{"formula": "gaseous Al(C5Me5)", "case": "name: (pentamethylcyclopentadienyl)aluminium", "xc": "binary-encounter-Bethe (BEB) theory on G0W0 levels//ωB97X-D3(BJ)", "remark": "not checked against measurements", "total ionization cross section at an incident electron energy of 8 eV [Å²]": 0.227, "total ionization cross section at an incident electron energy of 10 eV [Å²]": 1.89, "total ionization cross section at an incident electron energy of 12 eV [Å²]": 3.51, "total ionization cross section at an incident electron energy of 15 eV [Å²]": 6.73, "total ionization cross section at an incident electron energy of 20 eV [Å²]": 13.6, "total ionization cross section at an incident electron energy of 30 eV [Å²]": 22.8}
{"formula": "gaseous Fe(CO)2", "case": "name: dicarbonyliron", "xc": "binary-encounter-Bethe (BEB) theory on G0W0 levels//ωB97X-D3(BJ)", "remark": "not checked against measurements", "total ionization cross section at an incident electron energy of 8 eV [Å²]": 0.220, "total ionization cross section at an incident electron energy of 10 eV [Å²]": 0.710, "total ionization cross section at an incident electron energy of 12 eV [Å²]": 1.26, "total ionization cross section at an incident electron energy of 15 eV [Å²]": 2.00, "total ionization cross section at an incident electron energy of 20 eV [Å²]": 3.76, "total ionization cross section at an incident electron energy of 30 eV [Å²]": 6.74}
{"formula": "gaseous Mo(cod)", "case": "name: (1,5-cyclooctadiene)molybdenum", "xc": "binary-encounter-Bethe (BEB) theory on G0W0 levels//ωB97X-D3(BJ)", "remark": "not checked against measurements", "total ionization cross section at an incident electron energy of 8 eV [Å²]": 0.689, "total ionization cross section at an incident electron energy of 10 eV [Å²]": 2.53, "total ionization cross section at an incident electron energy of 12 eV [Å²]": 4.75, "total ionization cross section at an incident electron energy of 15 eV [Å²]": 9.01, "total ionization cross section at an incident electron energy of 20 eV [Å²]": 15.8, "total ionization cross section at an incident electron energy of 30 eV [Å²]": 24.7}
{"formula": "gaseous Y(iPr-fmd)", "case": "name: (N,N'-diisopropylformamidinato)yttrium", "xc": "binary-encounter-Bethe (BEB) theory on G0W0 levels//ωB97X-D3(BJ)", "remark": "not checked against measurements", "total ionization cross section at an incident electron energy of 8 eV [Å²]": 3.36, "total ionization cross section at an incident electron energy of 10 eV [Å²]": 5.19, "total ionization cross section at an incident electron energy of 12 eV [Å²]": 6.75, "total ionization cross section at an incident electron energy of 15 eV [Å²]": 9.93, "total ionization cross section at an incident electron energy of 20 eV [Å²]": 16.0, "total ionization cross section at an incident electron energy of 30 eV [Å²]": 24.2}
{"formula": "gaseous TaCl(OH)", "case": "name: chloro(hydroxo)tantalum", "xc": "binary-encounter-Bethe (BEB) theory on G0W0 levels//ωB97X-D3(BJ)", "remark": "not checked against measurements; a ground state's spin is unsure", "total ionization cross section at an incident electron energy of 8 eV [Å²]": 0.135, "total ionization cross section at an incident electron energy of 10 eV [Å²]": 0.825, "total ionization cross section at an incident electron energy of 12 eV [Å²]": 1.55, "total ionization cross section at an incident electron energy of 15 eV [Å²]": 3.36, "total ionization cross section at an incident electron energy of 20 eV [Å²]": 5.98, "total ionization cross section at an incident electron energy of 30 eV [Å²]": 9.10}
{"formula": "gaseous Re(NH2)", "case": "name: amidorhenium", "xc": "binary-encounter-Bethe (BEB) theory on G0W0 levels//ωB97X-D3(BJ)", "remark": "not checked against measurements", "total ionization cross section at an incident electron energy of 8 eV [Å²]": 0.321, "total ionization cross section at an incident electron energy of 10 eV [Å²]": 1.19, "total ionization cross section at an incident electron energy of 12 eV [Å²]": 2.40, "total ionization cross section at an incident electron energy of 15 eV [Å²]": 4.05, "total ionization cross section at an incident electron energy of 20 eV [Å²]": 6.26, "total ionization cross section at an incident electron energy of 30 eV [Å²]": 8.75}
{"formula": "gaseous GaH(PH3)", "case": "name: hydrido(phosphine)gallium", "xc": "binary-encounter-Bethe (BEB) theory on G0W0 levels//ωB97X-D3(BJ)", "remark": "not checked against measurements", "total ionization cross section at an incident electron energy of 8 eV [Å²]": 0.0843, "total ionization cross section at an incident electron energy of 10 eV [Å²]": 0.760, "total ionization cross section at an incident electron energy of 12 eV [Å²]": 1.65, "total ionization cross section at an incident electron energy of 15 eV [Å²]": 2.99, "total ionization cross section at an incident electron energy of 20 eV [Å²]": 5.32, "total ionization cross section at an incident electron energy of 30 eV [Å²]": 8.04}
{"formula": "gaseous HfMeF2", "case": "name: difluoro(methyl)hafnium", "xc": "binary-encounter-Bethe (BEB) theory on G0W0 levels//ωB97X-D3(BJ)", "remark": "not checked against measurements", "total ionization cross section at an incident electron energy of 8 eV [Å²]": 0.0601, "total ionization cross section at an incident electron energy of 10 eV [Å²]": 0.367, "total ionization cross section at an incident electron energy of 12 eV [Å²]": 0.801, "total ionization cross section at an incident electron energy of 15 eV [Å²]": 1.57, "total ionization cross section at an incident electron energy of 20 eV [Å²]": 3.72, "total ionization cross section at an incident electron energy of 30 eV [Å²]": 6.70}